Calculated properties

In2Al3As5 (I-4m2) (at 1 GPa) was studied in DFT-HSE06, where its calculated band gap E_g equals 1.8 eV.

CoNiSn₄ (P4/mmm) was studied in DFT (LDA), where its D(E) averaged from about 0.2 eV below to about 0.2 eV above E_F equals 0.439 states/eV per atom.